Computed values

## Cu$_{2}$MoO$_{5}$ (space group C2/m), (10$\bar{1}$) slab, top layer O, then O
DFT (r2SCAN) results
specific surface energy: 0.27 J/m2

## EuCuOSe (space group P4/nmm), (100) surface, ending in EuCuOSe over EuCuOSe
DFT (r2SCAN) results
specific surface energy: 0.76 J/m2

## Sr$_{2}$Bi$_{2}$O$_{5}$ (space group P2$_{1}$/m), (001) slab, top layer Bi, then 2 O
DFT (r2SCAN) results
specific surface energy: 0.49 J/m2

## Nd3Ni2Sn7 (space group No. 65), (151) surface, outermost layer Ni, subsurface NdSn3
DFT (r2SCAN) results
specific surface energy: 0.76 J/m2

## NbFeGe (space group Amm2), (120) slab, top layer half a plane of Fe, then Nb
DFT (r2SCAN) results
specific surface energy: 2.14 J/m2

## LaRhIn$_{5}$ (space group P4/mmm), (100) slab, top layer half a plane of In, then LaRhIn$_{2}$
DFT (r2SCAN) results
specific surface energy: 1.01 J/m2

## BaSm$_{2}$PtO$_{5}$ (space group P4/mbm), (100) slab, top layer Sm, then 2 O
DFT (r2SCAN) results
specific surface energy: 1.54 J/m2

## GdZnAsO (space group P4/nmm), (101) surface, ending in Gd over ZnO
DFT (r2SCAN) results
specific surface energy: 0.92 J/m2

## Zn$_{2}$OSe (space group I$\bar{4}$2d), (102) slab, top layer Zn, then Zn$_{2}$O$_{2}$Se$_{2}$
DFT (r2SCAN) results
specific surface energy: 0.55 J/m2

## SnS2O6F2 (space group P21/c), (001) surface, ending in O over O, S, F, O, F and Sn
r2SCAN+rVV10 results
specific surface energy: 0.39 J/m2

## C$_{6}$H$_{6}$O$_{4}$ (space group P2$_{1}$/m), (001) slab, top layer H, then H, C and 2 H
r2SCAN+rVV10 results
specific surface energy: 0.13 J/m2

## PuPt (space group Cmcm), (110) slab, top layer Pt, then Pu
DFT (r2SCAN) results
specific surface energy: 1.26 J/m2

## K$_{3}$Ta$_{2}$S$_{11}$ (space group C2/c), (001) slab, top layer S (out of KS$_{2}$), then KS (out of KS$_{2}$) and K
r2SCAN+rVV10 results
specific surface energy: 0.25 J/m2

## dizirconium silicide (space group I4/mcm), (101) slab, top layer Zr, then Si
DFT (r2SCAN) results
specific surface energy: 2.10 J/m2

## Cs$_{4}$PbO$_{4}$ (space group P2$_{1}$/c), (001) slab, top layer 2 Cs, then O
r2SCAN+rVV10 results
specific surface energy: 0.34 J/m2

## RuO3 (space group P6322), (10-10) surface, ending in half a plane of O over RuO2
DFT (r2SCAN) results
specific surface energy: 0.57 J/m2